formula  symmetry  system  functional  remark  result
α-cristobalite SiO2(101) surface with 4.9 single silanol groups per nm²  -  C atom (bonded to 3 H and C; one of 10 alike) of intact adsorbed bis(N,N'-diisopropylacetamidinato)magnesium, θ = 0.61 nm⁻²  HSE06 ΔSCF on r²SCAN+rVV10 geometries  its lab check passed, but had no case like this; at best metastable, as a reacted form is lower  core-level C 1s binding energy (from the vacuum level of the adsorbate-free surface, calibrated to one measured line) 290.07 eV
4H-SiC  P63mc  K on C's site, 4H polytype, hexagonal (h) C site, charge +1, 2 unpaired electrons  r²SCAN  -  distance from K to Si (the 4 nearest Si) 2.66 Å; stretching force constant between K and Si (the 4 nearest Si) 5.2 eV/Å²
ordered Hf0.5Zr0.5O2  Pc  La_Hf-Ga_Hf associate, polar orthorhombic phase, Hf and Zr in alternate (001) planes, charge -1, spin 1/2, about C1 symmetry, nucleus: O with 2 Hf at 2.07 to 2.12 Å and 1 Zr at 2.15 Å, 2.62 Å from the atom with the most spin  r²SCAN on HSE06 geometries  this charge is never the stable one; in a test radical the isotropic part was over 25% off the all-electron value  isotropic ¹⁷O hyperfine coupling a -9.94 MHz; axial ¹⁷O hyperfine coupling b (A∥ = a + 2b) -8.49 MHz
diamond-cubic Ge  Fd-3m  vacancy of Ge next to a vacancy of Ge, in its lowest form at each charge  HSEsol  the spin is unsure  lowest principal value of the elastic dipole (positive if it expands the crystal) (charge -3, Fermi level at the valence band top) -20.8 eV; middle principal value of the elastic dipole (positive if it expands the crystal) (charge -3, Fermi level at the valence band top) -12.8 eV; highest principal value of the elastic dipole (positive if it expands the crystal) (charge -3, Fermi level at the valence band top) -11.1 eV
Ge dangling bond backed by two Si and one Ge near the interface of SiO2 on relaxed Si0.25Ge0.75(001)  -  1.4 Å into the Si0.25Ge0.75 from interface 1, total charge 0, reaction: Ge• + NH3 → Ge-NH2 + H  HSE  one path at one site in one model; the bonds that change differ from those named; the released atom ends up bonded, not free; an end point may not be fully relaxed; the products have a lower arrangement; not checked against measurements  energy of the final state relative to the neutral dangling bond alone and NH3 in the gas 1.01 eV
hydrogen-passivated Si(100)-2×1 surface with one H bonded to each dimer Si atom  -  reaction Si-H* + Ta(OEt)5 → Si-Ta(OEt)4* + EtOH (ligand exchange on a hydrogen-ended surface), A_cell = 1.18 nm²  r²SCAN+rVV10  -  change in the cell's outward dipole (after the step, with any gaseous product gone, from the surface before the step) 0.38 e Å
reaction Ru(C2H5)Cl3* + H* → RuCl3* + C2H6* on the Al/Ru-terminated RuAl(110) surface  -  -  harmonic transition-state theory on RPBE//rev-vdW-DF2  the saddle is only one stage's, and another may be higher; DFT didn't follow the whole path  log10 of the forward rate constant in s⁻¹ (200 °C, per site at unit coverages) 5.1; log10 of the forward rate constant in s⁻¹ (300 °C, per site at unit coverages) 6.6; log10 of the forward rate constant in s⁻¹ (400 °C, per site at unit coverages) 7.6; log10 of the backward rate constant in s⁻¹ (300 °C, per site at unit coverages) 9.0
amorphous In-Zn oxide (In:Zn = 1:2)  -  H atom (neighbours Zn at 1.63 Å (which has 3 O), Zn at 1.72 Å (3 O); nearest O at 2.74 and 2.86 Å) at an O vacancy holding one H (charge +1; as H on metal; the missing O was bonded to 1 In and 3 Zn; nearest metals Zn at 1.9 Å, Zn at 1.9 Å, In at 2.4 Å, Zn at 2.8 Å and In at 3.0 Å)  LAK on r²SCAN geometries  such values missed their lab check, which had only other elements; a learned potential made the glass; includes a lasting rearrangement of the glass; the sign means little, as η is near 1  quadrupole coupling C_Q of ²H -0.048 MHz; field-gradient asymmetry η 0.92
non-crystalline Si2N2O with 1.7 NH2, 3.4 OH and 3.4 NH terminations per nm²  -  surface O atom (bonded to H and Si, and to Hf of the adsorbate; donating an H bond to O; 1.1 Å below the adsorbate-free surface's top heavy atom) beside intact adsorbed Hf(NMe2)4, θ = 0.85 nm⁻²  PBEsol ΔSCF on r²SCAN+rVV10 geometries  its lab check passed, but had no case like this; one small patch, and a learned potential made the glass; the surface is metastable, as it has a lower form  core-level O 1s binding energy (from the vacuum level of the adsorbate-free surface, calibrated to one measured line) 537.09 eV; core-level O 1s binding-energy shift (relative to the substrate's own line) 0.74 eV
amorphous In-Ga-Zn oxide (In:Ga:Zn = 4:1:1)  -  O atom (neighbours Zn at 2.08 Å (which has 5 O), In at 2.10 Å (6 O), In at 2.14 Å (6 O), In at 2.30 Å (6 O)), defect-free, quenched sample 5, 1 eV broadening, energy scale calibrated to ZnO's measured peak  LAK with a full core hole on r²SCAN geometries  such values missed their lab check; a learned potential made the glass  onset of the O K-edge absorption (where the cross-section reaches 0.25 Mb) 531.71 eV; centroid of the O K-edge absorption (over 528 to 548 eV) 538.23 eV; peak energy of the O K-edge absorption (1st of 2 peaks) 533.7 eV; peak energy of the O K-edge absorption (2nd of 2 peaks) 538.8 eV
vanadium disilicide  P6_222  C at a vacancy trap on the V sublattice, 4 Si and 1 V around C, counting V vacancy formation relative to pure V, C supplied by CH4 with loss of H2  RPBE on rescaled r²SCAN geometries  not checked against measurements  solution energy (without zero-point energy) 6.36 eV; solution energy (with zero-point energy from r2SCAN) 5.82 eV
wurtzite aluminum nitride  -  S_N-Ge_Al associate, charge -1, spin 1/2, about Cs symmetry, nucleus: Al with 4 N at 1.89 to 1.92 Å and 1 Ge at 2.58 Å, 2.58 Å from the atom with the most spin, mean of 2 alike  DD-PBE0 on HSE06 geometries  the isotropic part lacks core polarization  isotropic ²⁷Al hyperfine coupling a 3.57 MHz; axial ²⁷Al hyperfine coupling b (A∥ = a + 2b) 5.77 MHz
fluorinated monoclinic HfO2(-111), with 18.3 F per nm²  -  surface Hf atom (bonded to 4 F and 4 O; 2.2 Å below the adsorbate-free surface's top heavy atom; one of 2 alike) beside intact adsorbed benzotriazole, coverage 0.76 per nm²  HSE06 ΔSCF on r²SCAN+rVV10 geometries  its lab check passed, but had no case like this; the surface is metastable, as it has a lower form; its calibration, in a metal, may not carry over; a bond of the surface opens; less sure for a transition metal in a compound  core-level Hf 4f7/2 binding energy (from the vacuum level of the adsorbate-free surface, calibrated to one measured line) 24.81 eV
clean TiN(100) surface  -  surface Ti atom (bonded to 5 N, and to Cl of the adsorbate; level with the adsorbate-free surface's top heavy atom; one of 2 alike) beside intact adsorbed SOCl2, θ = 0.86 nm⁻²  PBEsol ΔSCF on r²SCAN+rVV10 geometries  its lab check passed, but had no case like this; partly dissociated, with a bond stretched by over 18%; its calibration, in a metal, may not carry over; at best metastable, as a reacted form is lower  core-level Ti 2p3/2 binding energy (from the Fermi level, calibrated to one measured line) 454.99 eV
single interstitial La atom in a-MgAl2O4  -  q = +3, mean over supercells  r²SCAN  a learned potential made the glass  Bader charge of La (at the start of migration) 2.21 e; net spin moment (at the start of migration) 0.0 μB; distance from La to its nearest atom (at the start of migration) 2.41 Å; strain energy of the glass (at the start of migration) 4.50 eV
diamond(111), with one H on each top C atom, after adsorbing 13.7 H per nm²  -  0.88 nm² slab cell  r²SCAN+rVV10  a rebuilt layer, which a real surface needn't reach; from a provisional projection  mean ICOHP of the intact back bonds to C before the modification (surface C bonded to 1 H of the added atoms) -10.64 eV; mean ICOHP of the intact back bonds to C after the modification (surface C bonded to 1 H of the added atoms) -10.91 eV
Cl transfer to the surface (WCl6* → WCl5* + Cl*) on the Si-terminated (112) slab of tetragonal WSi2 with a preadsorbed I layer of 4.8 atoms nm⁻²  -  slab cell with a surface area of 1.24 nm²  harmonic transition-state theory on r²SCAN+rVV10//rev-vdW-DF2  the same calculation in rev-vdW-DF2 missed its lab check on clean surfaces' barriers; the saddle has no imaginary mode on a rigid slab; the layer rearranges into a higher form than its reference, and a lower one may exist; may be too fast, as any rise to the separated fragments isn't counted  log10 of the reaction probability per collision from the gas (300 °C, if the layer doesn't block it) -0.7
F at the symmetric Σ11 (113)[1-10] tilt GB in face-centered cubic Al  -  Al-site substitution, solute areal density 1.08 nm⁻²  LAK + Landauer transport  the same calculation in r2SCAN missed its lab check on pure metals' clean boundaries; may not be converged  specific resistance added to the clean boundary's 0.055 fΩ m²; specific resistance 0.415 fΩ m²; mean electron reflection probability 36.9 %; Landauer conductance per area 0.8887 ×10¹⁵ S/m²
amorphous Ga-Zn mixed oxide with a molar Ga-to-Zn ratio of 2:1  -  O atom (bonded to 2 Ga and 1 Zn; 2.72 Å from the defect) at interstitial H (charge -1; as H on metal; nearest metals Ga at 1.5 Å, Ga at 2.5 Å, Ga at 2.8 Å, Ga at 3.0 Å and Ga at 3.1 Å)  HSE06 on r²SCAN geometries  such values missed their lab check; a learned potential made the glass; usually not the lowest form at this charge  quadrupole coupling C_Q of ¹⁷O 6.69 MHz
the reaction AlH(CH3)2Cl* → AlH(CH3)2* + Cl* on Al/Cu-terminated η2-CuAl(001) (axes b < c < a)  -  -  harmonic transition-state theory on RPBE//rev-vdW-DF2  -  log10 of the forward rate constant in s⁻¹ (200 °C) 5.8; log10 of the forward rate constant in s⁻¹ (300 °C) 6.7; log10 of the forward rate constant in s⁻¹ (400 °C) 7.4; log10 of the backward rate constant in s⁻¹ (300 °C, per site at unit coverages) 8.0
normal near-interface Si-Si bond with Cl introduced at the site in model 3 of the SiO2/Si(001) stack  -  located in Si, interface 1 at a distance of 1.6 Å  HSE  one site in one model; the passivant doesn't stay bonded at the defect; the defect moves or rebonds away from this site; its depth differs with its charge  net spin moment (charge state 0) 1 μB; length of the Cl atom's shortest bond, to Si (charge state 0) 2.062 Å; intrinsic atomic orbital (IAO) charge of the Cl atom (charge state 0) -0.26 e; largest Hirshfeld spin of one atom, on Si (charge state 0) 0.54 μB
adsorbate-free W (110) facet  -  surface W atom (bonded to 10 W, and to O of the adsorbate; 0.1 Å above the adsorbate-free surface's top heavy atom) beside intact adsorbed AlMe2(OiPr), θ = 0.88 nm⁻²  RPBE ΔSCF on r²SCAN+rVV10 geometries  its lab check passed, but had no case like this; at best metastable, as a reacted form is lower  core-level W 4f7/2 binding energy (from the Fermi level, calibrated to one measured line) 31.49 eV; core-level W 4f7/2 binding-energy shift (relative to the substrate's own line) 0.10 eV
a 4-atom Fe cluster on bare wurtzite ZnO(10-10)  -  lowest flat-lying form  r²SCAN+rVV10  the flat form isn't level  shortest Fe-Fe distance within the cluster 2.33 Å; shortest distance to a surface O atom 1.92 Å; net Bader charge on the cluster 1.48 e; net Hirshfeld spin moment on the cluster 14.3 μB; adhesion energy against the free cluster frozen in this shape (positive if bound) 7.22 eV
Se vacancy (V_Se) close to the interface between amorphous Al2O3 and the underlying monolayer WSe2  -  depth 1.5 Å in the WSe2 monolayer from interface 2, 3 W neighbours  TASK  one site in one model; shallow levels aren't counted  stable charge with the Fermi level at the VBM of monolayer WSe2 0.00 e; stable charge with the Fermi level at the CBM of monolayer WSe2 -1 e